HSE06 run on diamond cubic Si, F interstitial defect paired with an O interstitial defect, charge 0, spin 1/2, about Cs symmetry, nucleus: Si with 3 Si at 2.31 to 2.33 Å and 1 F at 2.40 Å, with the most spin (remark: this charge is never the stable one; the isotropic part lacks core polarization) finished: isotropic hyperfine interaction with the ²⁹Si nucleus = -132 MHz, ²⁹Si dipolar hyperfine coupling T (A∥ = a_iso + 2T) = -44.5 MHz
DD-PBE0 on HSE06 geometries run on 3C-SiC (space group F-43m, #216), C self-interstitial, 3C polytype, charge +1, spin 1/2, about D2 symmetry, nucleus: Si with 4 C at 1.86 to 1.89 Å, 4.4 Å from the atom with the most spin, mean of 4 alike (remark: the isotropic part lacks core polarization) finished: isotropic hyperfine interaction with the ²⁹Si nucleus = -14.9 MHz, ²⁹Si dipolar hyperfine coupling T (A∥ = a_iso + 2T) = -1.62 MHz
DD-PBE0 on HSE06 geometries run on alpha-quartz SiO2 (space group P3221), interstitial Cu, charge 0, spin 1/2, about C2 symmetry, nucleus: Si with 4 O at 1.64 to 1.71 Å and 1 Cu at 2.33 Å, 2.33 Å from the atom with the most spin (remark: this charge is never the stable one; the isotropic part lacks core polarization) finished: isotropic hyperfine interaction with the ²⁹Si nucleus = -278 MHz, ²⁹Si dipolar hyperfine coupling T (A∥ = a_iso + 2T) = -20.7 MHz
HSE06 run on β-Si3N4 (space group P63/m, #176), Pt interstitial defect, charge +1, spin 1/2, about Ci symmetry, nucleus: Si with 4 N at 1.71 to 1.77 Å, 2.82 Å from the atom with the most spin, mean of 2 alike (remark: the isotropic part lacks core polarization) finished: isotropic hyperfine interaction with the ²⁹Si nucleus = 1.30 MHz, ²⁹Si dipolar hyperfine coupling T (A∥ = a_iso + 2T) = -0.55 MHz